DFT results

crystal	space group	system	method	remark	result
amorphous HfO2 surface with an OH density of 6.7 nm⁻²	-	reaction C2H3O2* + H2 → AcOH + H* at a full inhibitor layer of acetic acid (bound by AcOH + OH* → C2H3O2* + H2O; 6.7 per nm²), 1.19 nm² cell, gas at 10 Pa	transition-state theory on optB88-vdW//r2SCAN+rVV10	r2SCAN+rVV10 missed its lab check on layers' densities and losses; an approximate top, which may be no true saddle; an unconfirmed saddle; one patch of a glass that a learned potential made; the loss may only thin the layer; with estimated vibrations	log10(r_net / s⁻¹) per site at 150 °C, competing reactions neglected -22.6; log10(r_net / s⁻¹) per site at 250 °C, competing reactions neglected -16.8; log10(r_net / s⁻¹) per site at 350 °C, competing reactions neglected -13.0; log10(r_net / s⁻¹) per site at 450 °C, competing reactions neglected -10.4
methylated amorphous SiO2 (a model of SiOCH), with 2.8 Si-CH3 and 1.4 OH per nm²	-	reaction PhCOOH → C7H5O2* + H* (by O-H scission, opening one of the surface's Si-O bonds; PhCOOH = benzoic acid), 1.45 nm² cell	rev-vdW-DF2//r2SCAN+rVV10	not checked against measurements; one patch of a glass that a learned potential made; the slab may have a lower form	adsorbed-product state energy with respect to the isolated reactants 0.04 eV
h-BN	-	interstitial Ni (Ni_i)	DD-RSH-CAM	a lower state may be missing; less sure for a partly filled d or f shell; this method missed its lab check	E(+2/+1) - E_VBM 2.27 eV; E_CBM - E(+2/+1) 4.46 eV; E(+1/0) - E_VBM 5.27 eV; E_CBM - E(+1/0) 1.46 eV; E(0/-2) - E_VBM 6.24 eV; E_CBM - E(0/-2) 0.49 eV
Si(100)-(2×1), with one H on each dimer atom	-	etch step (*Si)2(*SiH)SiF + HF(g) + H2O(g) → (*Si)(*SiH)SiF2 + *SiH + H2O(g) (HF breaking the Si-Si back bond, with H2O as the proton's relay; biaxially strained by +2%), 1.23 nm² cell	r2SCAN+rVV10	this method missed its lab check on barriers; a higher saddle may lie on the way; the saddle covers only part of the step	barrier height ΔE‡ above the adsorbed pre-reaction complex 1.17 eV; TS energy relative to isolated reactants 0.22 eV; transition-state energy relative to the adsorbed products 1.57 eV
SiClI(ads) → SiI(ads) + Cl(ads) on CoSi(100) with mixed Co/Si termination	-	-	harmonic transition-state theory on RPBE//rev-vdW-DF2	-	log10(kf/s⁻¹) at 200 °C 10.0; log10(kf/s⁻¹) at 300 °C 10.4; log10(kf/s⁻¹) at 400 °C 10.7; log10 of the reverse rate constant in s⁻¹ at 300 °C, per site at unit coverages 9.3
substrate-free HfO2 film with a thickness of 6 cation layers, cut parallel to the (001) plane of the polar Pca21 crystal	-	polar axis c, 1×2 cell, with 2 × (OH⁻ added on the positive face and H⁺ added on the negative face), doped with 2 Nd for Hf and 1 O vacancy per 52 Å² cell, dopants in the outermost cation layer at the polarization's positive face	PBEsol on r2SCAN+rVV10 geometries	not checked against measurements; sensitive to the arrangement of H	doping-induced change in the vacuum level difference (positive polar surface minus negative polar surface) -0.40 eV
the first transition state in the aqueous cleavage of the B-N bond of B(OH)2-NHBH2 (a cluster model of boron nitride) by H3PO4	-	3 further explicit waters, etchant at 1 mol/L, associative path; at this point: B-O forms	B3LYP-D4/C-PCM	-	d(B–N) for the bond to the leaving group 1.486 angstrom; abs(ν_imag) 186 1/cm; interatomic distance r(B-O) for the developing bond 1.866 angstrom; ∠(forming bond, bond to LG) 102 deg
gaseous Ru(Me-amd)⁻	-	quintet, anion of: (N,N'-dimethylacetamidinato)ruthenium	ωB97M-V//ωB97X-D3(BJ)	the triplet is spin-contaminated, so the true gap may differ much	triplet energy relative to the quintet (without ZPE) 0.20 eV
NiAs-type PtBi	-	r2SCAN structure	r2SCAN with spin–orbit coupling	-	vF (Fermi-surface average) 9.15 ×10⁵ m/s
chlorine at the coincidence-lattice interface of rhodium (111) with the nitrogen-terminated (0001) face of WC-type TaN	-	one solute atom per 1.00 nm², matched at 16:13 surface cells, rotated by 13.9°, TaN strained by 1.5% and 1.5%	r2SCAN	this method missed its lab check; an idealized interface, with no sites tried inside the TaN; the fracture surfaces are metastable; the host has moments that may be an artifact	ΔW_sep per solute atom (Rice-Wang), solute on the TaN fracture surface, negative for embrittlement -4.83 eV; change in ideal work of separation per unit area on solute segregation, solute remaining on the TaN surface -0.77 J/m²
monoclinic InGaZnO4	P2/m	vacancy-H pair (Va_In–H_i), with its cations ordered, in its lowest form at each charge	HSE06	the supercell may bias an open shell's anisotropy; not checked against measurements	minimum principal component of the elastic dipole tensor, charge state -1, Fermi level at the valence band maximum (positive for expansion) -1.8 eV; median eigenvalue of Pij for q = -1 and EF = Ev (positive = lattice expansion) 2.9 eV; highest principal component of the elastic dipole tensor, P_max (charge state -1, Fermi level at the valence band maximum, positive for expansion of the host) 3.1 eV
adsorbate-free Ir(111)	-	O atom (bonded to Mo) of intact adsorbed MoO2Cl2, coverage 0.98 per nm²	PBEsol ΔSCF on r2SCAN+rVV10 geometries	not checked against measurements; partly dissociated, with a bond stretched by over 18%; at best metastable, as a reacted form is lower	O 1s binding energy shift relative to O bonded to Mo in gas-phase MoO2Cl2 (work function of the adsorbate-free surface added) -3.15 eV
gas-phase dissociative electron attachment e⁻ + IrMeCl → IrMe⁻ + Cl	-	-	ωB97M-V//ωB97X-D3(BJ)	not checked against measurements; a ground state's spin is unsure	thermodynamic threshold (T = 0 K) 2.39 eV
an adatom of H on free-standing monolayer GaTe	-	-	HSE06	the same atoms are lower as another defect; such sites, shapes and spins missed their lab check	total spin moment, charge state +1 0.0 μ_B; shortest H–Te bond length, charge state +1 1.66 angstrom; height of the H atom above the outermost atomic plane (q = +1) 1.21 angstrom; net Bader charge of H in the +1 charge state -0.15 e; total spin moment, charge state 0 1 μ_B; shortest H–Te bond length, charge state 0 1.74 angstrom
LaF3(0001)	-	ligand transfer F* + SiCl4 → Cl* + SiFCl3, which hands Cl to a top La atom (originally bonded to 9 F), 1.33 nm² cell	HSE06-D3(BJ)//r2SCAN+rVV10	not checked against measurements; other bonds change too	reactant adsorption energy before reaction (negative means binding) -0.76 eV; reaction energy at infinite separation of both reactants and products -0.73 eV; reaction energy with products still adsorbed, relative to the separated reactants -1.46 eV; E_des of the gaseous product 0.73 eV
MoCl3 adsorbed on Si-terminated tetragonal MoSi2(112)	-	-	optB88-vdW//rev-vdW-DF2	the same calculation in rev-vdW-DF2 missed its lab check on binding energies; some starts fell apart, so it may be short-lived	free energy of adsorption with harmonic vibrational contributions at 200 °C and 10 Pa -3.25 eV; free energy of adsorption with harmonic vibrational contributions at 300 °C and 10 Pa -2.96 eV; free energy of adsorption with harmonic vibrational contributions at 400 °C and 10 Pa -2.68 eV